Computed values

wurtzite (B4) ZnO with a bare (10-10) surface, N atom (in C6H14N; bonded to 2 C, and to 2 Zn of the surface) of the adsorbed product of the step SiH3* → SiH2* + H* (earlier: SiH3(NiPr2) dissociates at its bond to NiPr2), adsorbed at a surface density of 0.75 × 10¹⁴ per cm² / PBEsol ΔSCF on r2SCAN+rVV10 geometries (remark: its lab check passed, but had no case like this; the product may have lower forms) / N 1s BE (vs. E_vac of the adsorbate-free surface, one-point calibration to experiment) 402.84 eV
β-Si3N4(0001) with 6.0 NH2 and 6.0 NH per nm², surface N atom (bonded to H and Si, and to Sb of the adsorbate; accepting an H bond from N, donating an H bond to N; level with the adsorbate-free surface's top heavy atom) beside the adsorbed product of the step N-H* + SbCl3 → N-SbCl2* + HCl, coverage 0.67 per nm² / PBEsol ΔSCF on r2SCAN+rVV10 geometries (remark: its lab check passed, but had no case like this; the product may have lower forms; less sure, as electrons probably drifted into a level that the hole pulls down) / N 1s BE (vs. E_vac of the adsorbate-free surface, one-point calibration to experiment) 401.65 eV / binding energy offset of the nitrogen 1s photoemission peak from the substrate's own peak 1.10 eV
distorted, bare (100) slab of cubic TaN, surface N atom (bonded to 5 Ta, and to W of the adsorbate; 0.5 Å below the adsorbate-free surface's top heavy atom) beside intact adsorbed WF6, adsorbed at a surface density of 0.65 × 10¹⁴ per cm² / PBEsol ΔSCF on r2SCAN+rVV10 geometries (remark: its lab check passed, but had no case like this; the thin slab distorts; the surface is metastable, as it has a lower form; a lower magnetic state wasn't used; the slab is probably too thin, so it may be 0.4 eV off; a bond of the surface opens) / N 1s core-level binding energy (CLBE, Fermi-level reference, aligned to one measured peak) 397.80 eV / binding energy offset of the nitrogen 1s photoemission peak from the substrate's own peak -0.83 eV
bare monoclinic ZrO2(-111), N atom (bonded to 2 C and Si) of intact adsorbed SiH(NMe2)3, coverage 0.75 per nm² / r2SCAN ΔSCF on r2SCAN+rVV10 geometries (remark: its lab check passed, but had no case like this) / N 1s BE (vs. E_vac of the adsorbate-free surface, one-point calibration to experiment) 403.02 eV
half-monolayer (2×1) phase of O in triply coordinated sites on W(110), N atom (in H3N2; bonded to H and N, and to 2 W of the surface) of the adsorbed product of the step N2H4 → NHNH2* + H* (N2H4 dissociates at a bond to H), adsorbed at a surface density of 0.88 × 10¹⁴ per cm² / RPBE ΔSCF on r2SCAN+rVV10 geometries (remark: its lab check passed, but had no case like this; the product may have lower forms) / N 1s core-level binding energy (CLBE, Fermi-level reference, aligned to one measured peak) 399.55 eV
bare monoclinic-phase HfO2 (-111) substrate, N atom (in C2H6N; bonded to 2 C, and to Hf of the surface) of the adsorbed product of the step Zr(NMe2)4 → Zr(NMe2)3* + NMe2*, adsorbed at a surface density of 0.76 × 10¹⁴ per cm² / PBEsol ΔSCF on r2SCAN+rVV10 geometries (remark: its lab check passed, but had no case like this; the product may have lower forms) / N 1s BE (vs. E_vac of the adsorbate-free surface, one-point calibration to experiment) 402.31 eV
amorphous Si2N2O surface with NH2, OH and NH densities of 1.7, 3.4 and 3.4 nm⁻², respectively, surface N atom (bonded to 2 Si, and to O of the adsorbate; 3.4 Å below the adsorbate-free surface's top heavy atom) beside reacted O2 (split into O (on N) and O (on Si)), adsorbed at a surface density of 0.85 × 10¹⁴ per cm² / r2SCAN ΔSCF on r2SCAN+rVV10 geometries (remark: its lab check passed, but had no case like this; one small patch, and a learned potential made the glass; the surface is metastable, as it has a lower form; other products may be lower; less sure, as electrons probably drifted into a level that the hole pulls down) / N 1s BE (vs. E_vac of the adsorbate-free surface, one-point calibration to experiment) 404.26 eV / binding energy offset of the nitrogen 1s photoemission peak from the substrate's own peak 2.06 eV / final-state component of the N 1s CLS (referenced to the substrate line) -0.38 eV
hydroxyl-covered (0001) face of alpha-Al2O3 bearing 15.3 bridged OH groups per square nanometre, N atom (in a molecule with no bond to the surface; bonded to C and N; accepting 2 H bonds from O) of intact adsorbed 1,2,4-triazole, adsorbed at a surface density of 0.73 × 10¹⁴ per cm² / r2SCAN ΔSCF on r2SCAN+rVV10 geometries / N 1s BE (vs. E_vac of the adsorbate-free surface, one-point calibration to experiment) 404.41 eV
hydroxylated bixbyite In2O3(111) substrate with 3.4 × 10¹⁴ bridging OH groups/cm², N atom (in C12H33HfN4; bonded to 2 C and Hf; N-C 1.47 Å, N-Hf 2.11 Å) of reacted Hf(NEtMe)4 (turned into C12H33HfN4 (with H from the slab, on O)), adsorbed at a surface density of 0.56 × 10¹⁴ per cm² / r2SCAN ΔSCF on r2SCAN+rVV10 geometries (remark: its lab check passed, but had no case like this; other products may be lower) / N 1s BE (vs. E_vac of the adsorbate-free surface, one-point calibration to experiment) 402.57 eV
α-cristobalite SiO2(101) slab with single (Q3) silanols at a coverage of 4.9 nm⁻², N atom (in C2H6NSb; bonded to 2 C and Sb) of the adsorbed product of the step O-Sb(NMe2)2* + H → O-Sb(NMe2)* + HNMe2 (earlier: Sb(NMe2)3 binds at O-H and loses NMe2 as HNMe2), adsorbed at a surface density of 0.61 × 10¹⁴ per cm² / HSE06 ΔSCF on r2SCAN+rVV10 geometries (remark: its lab check passed, but had no case like this; the product may have lower forms; less sure, as electrons probably drifted into a level that the hole pulls down) / N 1s BE (vs. E_vac of the adsorbate-free surface, one-point calibration to experiment) 403.68 eV
clean Co(0001) surface, N atom (bonded to N, and to Co of the surface) of intact adsorbed N2, adsorbed at a surface density of 1.19 × 10¹⁴ per cm² / PBEsol ΔSCF on r2SCAN+rVV10 geometries / N 1s core-level binding energy (CLBE, Fermi-level reference, aligned to one measured peak) 400.24 eV
Ge(100)-(2×1), with one OH and one H on each dimer, and every OH on the same side of the row, N atom (in C4H13N2Si; bonded to 2 C and Si) of the adsorbed product of the step O-H* + SiH(NMe2)3 → O-SiH(NMe2)2* + HNMe2, coverage 0.78 per nm² / HSE06 ΔSCF on r2SCAN+rVV10 geometries (remark: its lab check passed, but had no case like this; the product may have lower forms) / N 1s BE (vs. E_vac of the adsorbate-free surface, one-point calibration to experiment) 403.01 eV
clean Pd(111) surface, N atom (in NH2; bonded to 2 H, and to 2 Pd of the surface) of the adsorbed product of the step NH3 → NH2* + H* (NH3 dissociates at a bond to H), adsorbed at a surface density of 0.95 × 10¹⁴ per cm² / RPBE ΔSCF on r2SCAN+rVV10 geometries (remark: the product may have lower forms) / N 1s core-level binding energy (CLBE, Fermi-level reference, aligned to one measured peak) 397.80 eV
nitrided SiO2 on the polar faces of 4H-SiC, N atom (bonded to 1 H at 1.03 Å and 3 Si at 1.87 to 1.96 Å; bonded to the added H; 0.9 Å into the 4H-SiC from the interface at the C face (000-1) of 4H-SiC) at interstitial H (charge +1; 0.1 Å into the amorphous SiO2 from the interface at the C face (000-1) of 4H-SiC) in a stack / HSE06 ΔSCF (remark: atoms' shifts narrowly missed their lab check; one small model of the interface) / binding-energy separation between the N 1s core level and the 4H-SiC VBM (calibrated with one measured line) 398.96 eV
hydroxylated β-Ga2O3(010) surface with 5.8 terminal and 5.8 bridging OH groups per nm², N atom (in H3N2; bonded to H and N, and to Ga of the surface; accepting an H bond from O) of the adsorbed product of the step OH* + N2H4 → NHNH2* + H2O, adsorbed at a surface density of 0.73 × 10¹⁴ per cm² / PBEsol ΔSCF on r2SCAN+rVV10 geometries (remark: its lab check passed, but had no case like this; the product may have lower forms) / N 1s BE (vs. E_vac of the adsorbate-free surface, one-point calibration to experiment) 403.76 eV
bare, unpassivated (001) surface of the C54 polymorph of TiSi2, N atom (bonded to 2 Si and 2 Ti of the surface) of reacted Co(CO)3(NO) (split into C3CoO3 (on Si and Ti), N (on Si and Ti) and O (on Si and Ti)), adsorbed at a surface density of 0.64 × 10¹⁴ per cm² / PBEsol ΔSCF on r2SCAN+rVV10 geometries (remark: its lab check passed, but had no case like this; the thin slab distorts; the surface is metastable, as it has a lower form; other products may be lower) / N 1s core-level binding energy (CLBE, Fermi-level reference, aligned to one measured peak) 397.05 eV
(111)-oriented TiN with one NH on every N site of the next growth layer, surface N atom (bonded to 3 Ti, and to Al of the adsorbate; level with the adsorbate-free surface's top heavy atom) beside the adsorbed product of the step N-H* + AlMe2(OiPr) → N-AlMe(OiPr)* + CH4, adsorbed at a surface density of 1.08 × 10¹⁴ per cm² / RPBE ΔSCF on r2SCAN+rVV10 geometries (remark: its lab check passed, but had no case like this; an idealized termination; the product may have lower forms) / N 1s core-level binding energy (CLBE, Fermi-level reference, aligned to one measured peak) 395.90 eV / binding energy offset of the nitrogen 1s photoemission peak from the substrate's own peak -1.32 eV
hydroxyl-covered hexagonal La2O3(0001) bearing 10.0 OH groups per square nanometer, N atom (in C4H13N2OTi; bonded to 2 C and Ti; one of 2 alike) of the adsorbed product of the step O-Ti(NMe2)3* + H2O → O-Ti(NMe2)2(OH)* + HNMe2 (earlier: Ti(NMe2)4 binds at O-H and loses NMe2 as HNMe2), adsorbed at a surface density of 0.83 × 10¹⁴ per cm² / HSE06 ΔSCF on r2SCAN+rVV10 geometries (remark: its lab check passed, but had no case like this; one of several forms of this termination; the surface is metastable, as it has a lower form; the product may have lower forms; a little less sure, as it converged slowly) / N 1s BE (vs. E_vac of the adsorbate-free surface, one-point calibration to experiment) 401.31 eV
monoclinic HfO2(010) between W(110) electrodes, added N atom (bonded to 3 W at 2.10 to 2.19 Å and 2 Hf at 2.13 to 2.39 Å; 1.5 Å outside the electrode's outer plane) at N on O's site (1.5 Å outside the electrode's outer plane) in a stack / PBEsol ΔSCF on r2SCAN geometries (remark: atoms' shifts narrowly missed their lab check; one small model of the interface; atoms move off their sites; the oxide's binding energies are probably too high) / N 1s XPS peak position in binding energy (EF = 0, calibrated to one measured peak) 397.49 eV
OH-terminated anatase TiO2(001) (4.7 terminal OH nm⁻²), N atom (in C7H18NSi, which has no bond to the surface; bonded to H, 2 C and Si; donating an H bond to O) of reacted trimethyl(pyrrolidino)silane (turned into C7H18NSi (with H from the slab, with no bond to the surface)), adsorbed at a surface density of 0.78 × 10¹⁴ per cm² / r2SCAN ΔSCF on r2SCAN+rVV10 geometries (remark: its lab check passed, but had no case like this; the real surface's full reconstruction is left out; other products may be lower) / N 1s BE (vs. E_vac of the adsorbate-free surface, one-point calibration to experiment) 406.32 eV
half-monolayer (2×1) phase of O in triply coordinated sites on Mo(110), N atom (bonded to 2 C and Ti, and to Mo of the surface; one of 2 alike) of intact adsorbed Ti(NMe2)4, adsorbed at a surface density of 0.89 × 10¹⁴ per cm² / PBEsol ΔSCF on r2SCAN+rVV10 geometries (remark: its lab check passed, but had no case like this; at best metastable, as a reacted form is lower) / N 1s core-level binding energy (CLBE, Fermi-level reference, aligned to one measured peak) 398.01 eV
clean GaN(10-10) surface, surface N atom (bonded to 3 Ga, and to C of the adsorbate; 0.1 Å above the adsorbate-free surface's top heavy atom) beside reacted hexafluoroacetylacetone (enol) (split into C5HF6O2 (on Ga and N) and H (on N)), adsorbed at a surface density of 1.01 × 10¹⁴ per cm² / PBEsol ΔSCF on r2SCAN+rVV10 geometries (remark: its lab check passed, but had no case like this; other products may be lower) / N 1s BE (vs. E_vac of the adsorbate-free surface, one-point calibration to experiment) 402.99 eV / binding energy offset of the nitrogen 1s photoemission peak from the substrate's own peak 0.91 eV
clean AlN(10-10) surface, N atom (in C2H6N; bonded to 2 C, and to Al of the surface) of reacted ZrCp(NMe2)3 (split into C9H17N2Zr (on Al and N) and C2H6N (on Al)), adsorbed at a surface density of 0.59 × 10¹⁴ per cm² / PBEsol ΔSCF on r2SCAN+rVV10 geometries (remark: its lab check passed, but had no case like this; other products may be lower) / N 1s BE (vs. E_vac of the adsorbate-free surface, one-point calibration to experiment) 402.53 eV / binding energy offset of the nitrogen 1s photoemission peak from the substrate's own peak 1.17 eV
SiO2 on Si0.75Ge0.25(110) biaxially strained to the Si lattice constant, added N atom (bonded to 3 Si at 1.81 to 1.82 Å; 1.2 Å into the Si0.75Ge0.25 from the interface) at a Si dangling bond (backed by three Si, a centre of the Pb family) with N in place of the Si (charge 0; 1.2 Å into the Si0.75Ge0.25 from the interface) in a stack / PBEsol ΔSCF on HSE06 geometries (remark: atoms' shifts narrowly missed their lab check; one small model of the interface) / N 1s BE referenced to the Si0.75Ge0.25 VBM (calibrated to a single experimental peak) 397.84 eV